| Formula | Symmetry | Functional | net spin moment [μB per atom] |
|---|---|---|---|
| Rb3Bi7O9Se3 | P6_3, #173 | DFT (r2SCAN) | 0.00 |
| BePtBr6 | C2221 | DFT (r2SCAN) | 0.00 |
| CsMoTcO7 | Pma2, #28 | r2SCAN+U+rVV10 | 0.00 |
| ZnSc4In2SnS12 | P2_1, #4 | DFT (r2SCAN) | 0.00 |
| CsCl-type MgRh | Pm-3m, #221 | r2SCAN+rVV10 | 0.00 |
| RaCo2F6 | Fm-3m, #225 | hybrid DFT (HSE06) | 0.00 |
| SrMg2P2 | P-3m1, #164 | r2SCANh | 0.00 |
| In3AlO6 | R-3 | hybrid DFT (HSE06) | 0.00 |
| ThSi2-type BaGe2 | I4_1/amd, #141 | DFT (r2SCAN) | 0.00 |
| CdZnBe2Te4 | P21 | r2SCAN+rVV10 | 0.00 |
| RbAg2NbS4 | I-42m, #121 | hybrid DFT (HSE06) | 0.00 |
| RhGeP | P2_1/c, #14 | DFT (r2SCAN) | 0.00 |